Task: estimate the PBEsol result for an orthorhombic Na3LiAgCl3Br2(1 0 0) slab in Imm2 (7.9 Å film).
Answer: surface energy 0.30 J/m2

Task: estimate the MACE-MPA-0+D3(BJ) (machine-learned potential) result for a rhombohedral ordered Mg0.75Zn0.25O(11-20) slab in R-3m (4.5 Å film).
Answer: surface energy 2.41 J/m2

Task: estimate the LDA result for a layered hexagonal aluminum nitride(11-20) slab (6.6 Å film) (remark: doubtful: it includes the strain energy of another functional's geometry).
Answer: surface energy 2.36 J/m2

Q: What does PET-OMat-S (machine-learned potential) give for the (100) surface of Fe3Co in Pmma (4.0 Å film)?
A: The surface energy is 2.44 J/m2.

Task: estimate the PBE result for a monoclinic TiGeSi(1 0 0) slab in C2/c (8.5 Å film) (remark: doubtful: it includes the strain energy of another functional's geometry).
Answer: surface energy 1.54 J/m2

Q: What does PBEsol give for a rhombohedral TlBiSeTe(11-20) slab in R3m (6.6 Å film)?
A: The surface energy is 0.48 J/m2.

Q: What does SevenNet-l3i5 (machine-learned potential) give for a trigonal TiNbN2(11-20) slab in P3m1 (9.6 Å film)?
A: The surface energy is 1.18 J/m2.

Q: What does r2SCAN give for an anosovite-type tantalum(V) nitride(0 0 1) slab (10.3 Å film) (remark: doubtful: it includes the strain energy of another functional's geometry)?
A: The surface energy is 1.86 J/m2.

Q: What does PBEsol give for a cubic lithium antimonide(1 1 0) slab (9.3 Å film) (remark: doubtful: it includes the strain energy of another functional's geometry)?
A: The surface energy is 0.59 J/m2.

Q: What does PBE+D2 give for a monoclinic cadmium metavanadate(0 1 0) slab in C2/m (5.4 Å film) (remark: doubtful: it includes the strain energy of another functional's geometry)?
A: The surface energy is 0.47 J/m2.

Q: What does PBE give for a monoclinic ordered TiSi0.5Ge0.5(0 1 0) slab in C2/m (7.3 Å film) (remark: doubtful: it includes the strain energy of another functional's geometry)?
A: The surface energy is 1.45 J/m2.

Q: What does MS2 give for a rock salt lithium chloride(1 1 0) slab (5.4 Å film) (remark: doubtful: it includes the strain energy of another functional's geometry)?
A: The surface energy is 0.42 J/m2.

Q: What does PET-MAD-S 1.6 (machine-learned potential) give for an anti-K2NiF4-type Ca4P2O(1 0 0) slab (9.0 Å film)?
A: The surface energy is 0.95 J/m2.

Task: estimate the MACE-MPA-0 (machine-learned potential) result for a fcc nickel(1 1 1) slab (16.3 Å film).
Answer: surface energy 2.61 J/m2
In experiments on Ni (Fm-3m), the mean surface energy is 1.82 J/m².

Task: estimate the PBE result for the (100) surface of Ni2GeSi in P21 (9.3 Å film).
Answer: surface energy 0.56 J/m2

Task: estimate the PET-OMat-S (machine-learned potential) result for a trigonal ordered Zn0.5Hg0.5S0.5Te0.5(11-20) slab in P3m1 (8.6 Å film).
Answer: surface energy 0.14 J/m2